| Compound | Case | Method | Remark | Result |
|---|---|---|---|---|
| crystalline RuV–a-Al<sub>2</sub>O<sub>3</sub> interface, interfacial oxygen 2 nm⁻² | - | r2SCAN with HSE06 band edges | a learned potential made the glass; doubtful | barrier height Φ<sub>Bp</sub> 3.976 eV |
| molybdenum monoboride (001)/Cu<sub>2</sub>CdSnTe<sub>4</sub>(001) interface | - | r2SCAN+rVV10 with HSE06 band edges | this method failed a lab check: a barrier's change between two metals on one substrate | barrier height Φ<sub>Bn</sub> 0.42 eV; barrier height Φ<sub>Bp</sub> 0.09 eV |
| barium chloride (100)/nickel tungstate (010) interface | - | r2SCAN+rVV10 | - | work of separation 0.68 J/m²; shortest interatomic distance across the interface 2.37 Å; dipole potential step across the interface -0.02 eV |
| oxygen interstitial at the interface between type-B CoSi<sub>2</sub>(111) and Si(111) | 1.95×10¹⁴ per cm² | r²SCAN | an idealized interface; this method failed its lab check | n-type SBH modulation by the interfacial dopant, relative to the undoped contact -0.04 eV |
| ruthenium diarsenide (010)/SrAu<sub>2</sub>O<sub>4</sub>(100) | - | r2SCAN+rVV10 with HSE06 band edges | - | hole barrier from RuAs<sub>2</sub> into SrAu<sub>2</sub>O<sub>4</sub> 1.20 eV; electron barrier from SrAu<sub>2</sub>O<sub>4</sub> into RuAs<sub>2</sub> -0.93 eV |
| amorphous-SiO<sub>2</sub>/mostly crystalline HfO<sub>2</sub> interface with an oxide layer of Ba and Gd in a 75:25 ratio | - | r²SCAN | a learned potential made the glass | ΔV<sub>T</sub> -1.005 V; additional thickness 3.059 Å; formation energy per cation from the crystalline oxide -1.145 eV |
| P42/mnm MgF2(100) on Fm-3m TiC(100) | - | r2SCAN+rVV10 | this method missed its lab check | bulk static dielectric constant of the film material along the film normal 5.29; optical dielectric constant of the film's bulk crystal along the film normal 1.96 |
| palladium silicide (0001)/cobalt disilicide (111) interface | - | r2SCAN+rVV10 | - | work of separation 2.90 J/m²; shortest interatomic distance across the interface 2.24 Å; contact potential V<sub>c</sub> -0.56 eV |
| ruthenium dioxide (101)/SrZnF<sub>4</sub>(101) interface | - | r2SCAN+rVV10 | - | shortest interatomic distance across the interface 1.95 Å; dipole potential step across the interface 0.32 eV |
| P4/nmm ZrSiSe(001) on P63/mmc Ti3AlC2(0001) | - | r2SCAN+rVV10 | - | work of separation 2.99 J/m²; shortest interatomic distance across the interface 2.55 Å; contact potential V<sub>c</sub> 0.17 eV |
| silver metasilicate (011)/tellurium(10-10) | - | r2SCAN+rVV10 with HSE06 band edges | - | hole barrier from Ag<sub>2</sub>SiO<sub>3</sub> into Te -0.85 eV; electron barrier from Te into Ag<sub>2</sub>SiO<sub>3</sub> 0.76 eV |
| Au<sub>3</sub>In/gallium nitride (10-10) | - | r2SCAN with HSE06 band edges | this method failed its lab check | barrier height Φ<sub>Bn</sub> 1.25 eV; barrier height Φ<sub>Bp</sub> 1.91 eV |
| In<sub>0.625</sub>Al<sub>0.375</sub>As<sub>0.5</sub>Sb<sub>0.5</sub>/gallium antimonide interface (substrate: GaSb(110)) | - | HSE06 with spin–orbit coupling | - | electron barrier from In<sub>0.625</sub>Al<sub>0.375</sub>As<sub>0.5</sub>Sb<sub>0.5</sub> into GaSb 0.201 eV; hole barrier from In<sub>0.625</sub>Al<sub>0.375</sub>As<sub>0.5</sub>Sb<sub>0.5</sub> into GaSb -0.397 eV; theoretical energy gap of In<sub>0.625</sub>Al<sub>0.375</sub>As<sub>0.5</sub>Sb<sub>0.5</sub> 0.789 eV; theoretical energy gap of GaSb 0.593 eV |
| zinc germanium phosphide (100)/yttrium tantalate (001) interface | - | r2SCAN+rVV10 | - | work of separation 0.92 J/m²; shortest interatomic distance across the interface 1.91 Å; dipole potential step across the interface 0.15 eV |
| a-B<sub>0.6</sub>Y<sub>0.4</sub>O<sub>1.5</sub>/4H-SiC heterojunction | - | dielectric-dependent PBE0 | a learned potential made the glass | theoretical band gap of the dielectric 7.750 eV |
| Sc<sub>2</sub>Pt/diamond(001) | - | r2SCAN with HSE06 band edges | this method failed its lab check | barrier height Φ<sub>Bn</sub> 4.07 eV; barrier height Φ<sub>Bp</sub> 1.23 eV |
| TaNi<sub>2</sub>(112)/HgCdTe<sub>2</sub>(001) [zincblende (100)] interface | - | r2SCAN+rVV10 | this method failed a lab check: work of separation | work of separation 1.98 J/m² |
| Cu<sub>2</sub>SiS<sub>3</sub>(010)/Sr<sub>3</sub>GeO(100) interface | - | r2SCAN+rVV10 | - | work of separation 1.41 J/m²; shortest interatomic distance across the interface 2.52 Å; dipole potential step across the interface 2.51 eV |
| largely disordered LuW on amorphous ZrO2 with 4.5 O/nm² between them | - | r²SCAN | a learned potential made the glass | vacuum WF of the gate electrode with the dielectric removed 3.348 eV |
| Sc<sub>5</sub>Si<sub>3</sub>/silicon(110), with Li segregated at the interface | - | r²SCAN | - | interfacial energy 0.39 J/m² |
| Cmcm YGe(010) on Pnma LaYO3(100) | - | r2SCAN+rVV10 | - | shortest interatomic distance across the interface 2.18 Å; dipole potential step across the interface 0.20 eV |
| iridium monosilicide/silicon(001), with P segregated at the interface | - | r2SCAN with HSE06 band edges | this method failed its lab check | barrier height Φ<sub>Bn</sub> 0.50 eV; barrier height Φ<sub>Bp</sub> 0.62 eV |
| magnesium antimonide (0001)/tin monosulfide (100) | - | r2SCAN+rVV10 with HSE06 band edges | - | hole barrier from Mg<sub>3</sub>Sb<sub>2</sub> into SnS 1.12 eV; electron barrier from SnS into Mg<sub>3</sub>Sb<sub>2</sub> 0.40 eV |
| amorphous Ga0.6Si0.4O1.7 on GaN | - | r2SCAN with hybrid band edges | a learned potential made the glass | hole barrier from GaN into Ga<sub>0.6</sub>Si<sub>0.4</sub>O<sub>1.7</sub> 1.607 eV |
| niobium digermanide (10-11)/polar orthorhombic zirconia(100) interface | - | r2SCAN+rVV10 | - | shortest interatomic distance across the interface 2.03 Å; dipole potential step across the interface -0.24 eV |
| scandium monoselenide/zinc oxide (000-1) | - | r²SCAN | - | interfacial energy -3.84 J/m² |
| hexagonal gallium nitride (10-10)/6H silicon carbide (0001)A, coincidence cell 2 | - | r2SCAN+rVV10 with HSE06 band edges | this method missed its lab check | hole barrier from GaN into SiC -0.75 eV; electron barrier from SiC into GaN -0.46 eV |
| diyttrium carbide (0001)/copper indium telluride (103) interface | - | r2SCAN+rVV10 | - | shortest interatomic distance across the interface 2.95 Å; dipole potential step across the interface -0.64 eV |
| silver tantalate/potassium niobate interface (substrate: KNbO<sub>3</sub>(001)) | - | a dielectric-dependent hybrid with spin–orbit coupling | - | hole barrier from AgTaO<sub>3</sub> into KNbO<sub>3</sub> 0.483 eV; theoretical energy gap of AgTaO<sub>3</sub> 3.225 eV; theoretical energy gap of KNbO<sub>3</sub> 2.889 eV |
| niobium triselenide (10-1)/niobium(110) interface | - | r2SCAN+rVV10 | - | work of separation 2.54 J/m²; shortest interatomic distance across the interface 2.48 Å; contact potential V<sub>c</sub> 0.04 eV |
| Ta<sub>2</sub>Ni(211)/tantalum pentoxide (110) interface | - | r2SCAN+rVV10 | - | shortest interatomic distance across the interface 2.01 Å; dipole potential step across the interface 0.83 eV |
| PdBi<sub>2</sub>/monolayer zirconium disulfide contact | - | r2SCAN+rVV10 with HSE06 band edges | this method failed a lab check: a barrier's change between two contacts, against spectra | barrier height Φ<sub>Bn</sub> 0.276 eV; barrier height Φ<sub>Bp</sub> 1.71 eV |